{"compound": "TlPbI2Br", "space_group": "Pmmm", "method": "GLLB-SC", "calculated minimum direct energy gap [eV]": 2.380}
{"compound": "Cu₂Mn₃PtSb₃", "space_group": "P3m1", "method": "PET-OMat-S (machine-learned potential)", "B0 [GPa]": 80}
{"compound": "BiLi₃", "space_group": "P6₃/mmc", "system": "+2.4% uniaxial strain along [11-20]", "method": "HSE06@PBE", "calculated band gap [eV]": 0.82, "experiment": "unstrained BiLi3 (Fm-3m): band gap 0.7 eV (thermal gap)"}
{"compound": "O₆Si₂Ti", "space_group": "C222", "method": "DFT (LDA)", "volume per atom [A^3/atom]": 15.5}
{"compound": "N₅TaW₄", "space_group": "P6̄m2", "method": "DFT-PBEsol", "volume per atom [A^3/atom]": 10.2}
{"compound": "CoFe₃Ni₈", "space_group": "Pmmm", "method": "DFT-PBEsol", "crystallographic density Dx [g/cm3]": 9.097, "average nearest-neighbor distance [Å]": 2.451, "lattice parameter a [Å]": 3.474, "lattice constant b [Å]": 3.513, "c lattice constant [Å]": 10.41, "average distance from the Co site to its 12 nearest neighbors [Å]": 2.459}
{"compound": "Sr2NbTiO6", "space_group": "P4/mmm", "system": "+4.5% biaxial strain in the (001) plane", "method": "PET-OMAD-S (machine-learned potential)", "strain energy [meV/atom]": 54.27, "average in-plane stress (tensile positive) [GPa]": 14.23}
{"compound": "antifluorite AsRh₂", "method": "MACE-MPA-0 (machine-learned potential)", "VRH shear modulus G [GPa]": 81.70, "Young's modulus (Voigt–Reuss–Hill average) [GPa]": 216.4, "second-order elastic constant C11 [GPa]": 356.9, "second-order elastic constant C12 [GPa]": 129.5, "second-order elastic constant C44 [GPa]": 65.34, "Hill-averaged Poisson ratio": 0.324}